| crystal | symmetry | case | theory | remark | principal ¹¹⁹Sn hyperfine value (smallest in size) [MHz] | principal ¹¹⁹Sn hyperfine value (middle in size) [MHz] | principal ¹¹⁹Sn hyperfine value (largest in size) [MHz] |
|---|---|---|---|---|---|---|---|
| rutile SnO2 | P42/mnm | F on O's site next to Ga on Sn's site, charge +1, spin 1/2, about Cs symmetry, nucleus: Sn with 6 O at 2.05 to 2.09 Å, 4.86 Å from the atom with the most spin, mean of 2 alike | HSE06 hybrid DFT | the isotropic part lacks core polarization | 10.9 | 12.8 | 12.9 |